First-principles data

At the r²SCAN+rVV10 level, monoclinic AgHgTe2Tl (space group C2/m) shows a ⟨q_Bader⟩(Tl) of 0.46 e, a ⟨q_Bader⟩(Ag) of 0.10 e, a ⟨q_Bader⟩(Hg) of 0.14 e and a ⟨q_Bader⟩(Te) of -0.35 e.
According to r²SCAN+rVV10, cubic GaI3La3 (space group I4132) has a ⟨q_Bader⟩(La) of 1.45 e, a ⟨q_Bader⟩(Ga) of -2.02 e and a ⟨q_Bader⟩(I) of -0.77 e.
According to r²SCAN+rVV10, tetragonal Br7Cs2Hg2Rb (space group I4/mmm) has a ⟨q_Bader⟩(Cs) of 0.86 e, a ⟨q_Bader⟩(Rb) of 0.88 e, a ⟨q_Bader⟩(Hg) of 0.75 e and a ⟨q_Bader⟩(Br) of -0.59 e.
At the r2SCAN meta-GGA level, tetragonal AgMg2Zr (space group P4/mmm) shows a ⟨q_Bader⟩(Mg) of 1.38 e, a ⟨q_Bader⟩(Zr) of -1.14 e and a ⟨q_Bader⟩(Ag) of -1.61 e.
According to r2SCAN meta-GGA, trigonal F6LiNaPt (space group P-31c) has a ⟨q_Bader⟩(Na) of 0.90 e, a ⟨q_Bader⟩(Li) of 0.94 e, a ⟨q_Bader⟩(Pt) of 2.01 e and a ⟨q_Bader⟩(F) of -0.64 e.
According to r²SCAN+rVV10, La8AsSe3S4 (space group R-3m) has a ⟨q_Bader⟩(La) of 1.57 e, a ⟨q_Bader⟩(As) of -1.80 e, a ⟨q_Bader⟩(Se) of -1.46 e and a ⟨q_Bader⟩(S) of -1.60 e.
At the r2SCAN meta-GGA level, MAX-phase chromium aluminium carbide shows a ⟨q_Bader⟩(Cr) of 0.60 e, a ⟨q_Bader⟩(Al) of 0.32 e and a ⟨q_Bader⟩(C) of -1.52 e.
At the r2SCAN meta-GGA level, α-phosphorus(V) nitride (space group C2/c) shows a ⟨q_Bader⟩(P) of 3.69 e and a ⟨q_Bader⟩(N) of -2.21 e.